Calculated properties

Task: estimate the r²SCAN ΔSCF on r²SCAN+rVV10 geometries result for a Cl atom (bonded to Ga of the surface) of reacted SiH2Cl2 (split into ClH2Si (on O) and Cl (on Ga)) on OH-terminated amorphous InGaZnO4 (6.9 OH nm⁻²) (surface concentration Γ = 0.86 nm⁻²) (remark: not checked against measurements; one small patch, and a learned potential made the glass; the surface is metastable, as it has a lower form; other products may be lower).
Answer: core-level Cl 2p3/2 binding-energy shift (relative to Cl bonded to Si in gaseous SiH2Cl2) -2.94 eV, initial-state part of the Cl 2p3/2 shift (relative to Cl bonded to Si in gaseous SiH2Cl2) -1.60 eV and final-state (screening) part of the Cl 2p3/2 shift (relative to Cl bonded to Si in gaseous SiH2Cl2) -1.34 eV

Q: What does HSE06 give for Pd at an interstitial site (Pd(i)) in zinc-blende aluminum arsenide (space group F-43m)?
A: The distance from the Pd atom to its nearest neighbour, Al (charge +1) is 2.54 Å and the distance from the Pd atom to its nearest neighbour, As (charge 0) is 2.51 Å.

Q: What does r²SCAN + a Boltzmann size-effect model give for cubic MgAg2Cd (space group Fm-3m) ((001) single crystal, in-plane transport perpendicular to [110], fully diffuse surface scattering (p = 0)) (remark: not checked against measurements; its bulk resistivity comes from a calculation that missed its lab check)?
A: The square-wire resistivity at 295 K (5 nm wide) is 25.1 μΩ cm, the square-wire resistivity at 295 K (10 nm wide) is 14.6 μΩ cm and the square-wire resistivity at 295 K (20 nm wide) is 9.27 μΩ cm.

Task: estimate the ωB97M-V//r²SCAN+rVV10 result for the reaction Ru(tmm)(CO)3 → Ru(tmm)(CO)2* + CO (Ru(tmm)(CO)3 = tricarbonyl(trimethylenemethane)ruthenium) at a full inhibitor layer of butanal (bound by butanal + H* → C4H9O*; 3.0 per nm²), less one molecule per cell, on hydroxylated m-ZrO2(-111) surface (4.5 bridging OH/nm²) (1.33 nm² supercell) (remark: not checked against measurements).
Answer: transition-state energy (relative to the separated reactants) 0.81 eV, activation barrier (from the adsorbed state) 1.88 eV, shift of the transition-state energy by the inhibitor (inhibited less uninhibited surface, each at its best site) 0.12 eV, reaction energy (from the separated reactants to the adsorbed products) 0.54 eV and reaction energy (from the separated reactants to the separated products) 0.43 eV